Compound  Space group  System  Theory  Result
Li4Al2Ga2Te5Se3  P1  -  GGA-PBEsol  conduction-band effective mass 0.48 m_e
ScZrBi  -  (001) film, about 8 Å thick (on the ordered crystal's own axes)  optB88-vdW  DOS within ~0.2 eV of E_F 0.963 states/eV per atom
TaNi6In  P4/mmm  Mn substituting for Ni (next to 2 In, 8 Ni and 2 Ta), 1 in 24  r²SCAN  cell parameter a 3.666 Å; unit-cell edge length c 7.379 Å; doped-site bond distance d_avg, averaged over the 12 nearest neighbours 2.622 Å; change in cell volume per atom 1.078 %
α-nickel(II) molybdate  -  Au on the Mo site (site 2 of 2), 1 in 4  r2SCAN+rVV10  substitution energy 11.02 eV